Calculated properties

With r2SCAN, we obtain for CaInNbO5 (space group C2/c) a distance to the next valence band of 0.35 eV.
Calculations on Sc2Ir5Sb (space group Pbam) with r2SCAN yield a resistivity times mean free path along worst axis of 33.7 ×10⁻¹⁶ Ω m².